At the PBE0-D3(BJ) on r2SCAN+rVV10 geometries level, the reaction Si-Si + HBr → Si-Br + H-Si of one molecule with one Si-Si bond in a-SiOₓ (x = 1.75, Si40O70 model) (one site selected for a low-lying transition state, d(Si–Si) = 2.37 Å, attacked Si with 3 O and 1 Si neighbors, leaving Si with 3 O and 1 Si, ∠ at the latter = 107°, 110° and 112° from this bond) (remark: not checked against measurements; the glass is a bond-switching model) shows an energy of the pre-reaction complex relative to the gas-phase molecule and the bare glass of -0.19 eV.